First-principles data

Crystal	Space group	Theory	Result
Ba2ZnNpO6	Fm-3m	r2SCAN meta-GGA	calculated smallest direct gap 2.36 eV; calculated E_gap with SO coupling 1.95 eV
Pu2 Rb2 Se6 U1	No. 12	r2SCAN+rVV10	m*_h,a 0.90 m_0; hole effective mass along [010] 2.5 m_0
Ag7 Mg1 Zn4	No. 2	r2SCAN meta-GGA	Ag 4d PDOS at E_F (states/eV/Ag atom) 0.031; Zn 3d PDOS at E_F (states/eV/Zn atom) 0.004
F6 Tl3 W1	No. 12	r2SCAN+U shifted to the HSE06 gap	calculated onset–gap separation (E_onset − E_gap) 0.71 eV; optical absorption edge at 10 μm⁻¹ (direct transitions only) 4.43 eV; optical absorption coefficient for vertical transitions at a wavelength of 589 nm 0.98 per μm; photovoltaic efficiency limit of a 0.5 μm film from direct optical transitions 15.1 %
Ge2 Sr1 Y2	No. 127	r2SCAN meta-GGA	interband part of Im ε(ω) at a photon energy of 0.5 eV 18; interband part of Im ε(ω) at a photon energy of 0.75 eV 15; interband part of Im ε(ω) at a photon energy of 1 eV 19; interband part of Im ε(ω) at a photon energy of 1.25 eV 19; interband part of Im ε(ω) at a photon energy of 1.5 eV 16; interband part of Im ε(ω) at a photon energy of 2 eV 16
Bi1 Cr2 O8 Ta1	No. 65	r2SCAN+U shifted to the HSE06 gap	RI (long-wavelength limit) 2.45; electronic part of the relative permittivity (ε_el) 6.00; n(589 nm) 2.73; zero-frequency electronic birefringence Δn(0) 0.239; refractive-index anisotropy at 589 nm 0.608; optical absorption edge at 1 μm⁻¹ (direct transitions only) 1.63 eV
Bi2 In5 Te1	No. 8	r2SCAN+rVV10	free-carrier plasma frequency 5.44 eV; r.m.s. Fermi speed 8.62 ×10⁵ m/s; ρ_0λ product 15.5 ×10⁻¹⁶ Ω m²; lowest plasma frequency ω_p 4.88 eV; largest principal value of ω_p 6.13 eV; resistivity × MFP along the best axis 12.8 ×10⁻¹⁶ Ω m²
Ge6 Ta2 W1	No. 21	r2SCAN meta-GGA	tantalum 5d occupation number per atom 4.3; Ta 5d-band center vs. E_F (occupied states) -3.09 eV; tungsten 5d occupation number per atom 5.2; W 5d-band center vs. E_F (occupied states) -3.07 eV; germanium 4s occupation number per atom 1.3; Ge 4s-band center vs. E_F (occupied states) -9.33 eV
H4 K1 P1	No. 63	r2SCAN meta-GGA	hole effective mass along c 0.48 m_0; m*_h,a 1.6 m_0; hole effective mass along [010] 3.0 m_0
Ge3 La1 Zr1	No. 194	r2SCAN meta-GGA	g(E_F) 0.25 per eV per atom
B1 Mg2 Rh2 Sr1	No. 123	r2SCAN meta-GGA	reflectivity at 450 nm 42 %; reflectivity at 550 nm 39 %; reflectivity at 633 nm 39 %; reflectivity at 650 nm 40 %
Cs2Ce2SeS3	P3m1	r2SCAN+rVV10	d_NN(Ce–S) 2.88 Å; d_NN(Ce–Se) 2.98 Å; d_NN(Cs–S) 3.51 Å
Rb3La3PuS8	R-3m	r2SCAN+rVV10 shifted to the HSE06 gap	RI (long-wavelength limit) 2.10; electronic part of the relative permittivity (ε_el) 4.41; n(589 nm) 2.27; zero-frequency electronic birefringence Δn(0) 0.183; refractive-index anisotropy at 589 nm 0.355; optical absorption edge at 1 μm⁻¹ (direct transitions only) 2.15 eV
Cu1 Mo3 N1 Pt1	No. 198	r2SCAN meta-GGA	avg. Bader vol. (Mo) 12.9 Å3; avg. Bader vol. (Pt) 18.6 Å3; avg. Bader vol. (Cu) 11.2 Å3; avg. Bader vol. (N) 8.6 Å3
GdMnTeO6	C2/c	r2SCAN+U	tellurium 5s occupation number per atom 0.7; centroid of the occupied Te 5s PDOS (E_VBM = 0) -10.44 eV; tellurium 5p occupation number per atom 1.2; centroid of the occupied Te 5p PDOS (E_VBM = 0) -6.63 eV; oxygen 2p occupation number per atom 5.0; centroid of the occupied O 2p PDOS (E_VBM = 0) -3.73 eV
CaZnGe2O6	C2/c	r2SCAN meta-GGA	avg. Bader vol. (Ca) 11.7 Å3; avg. Bader vol. (Zn) 11.6 Å3; avg. Bader vol. (Ge) 7.9 Å3; avg. Bader vol. (O) 15.7 Å3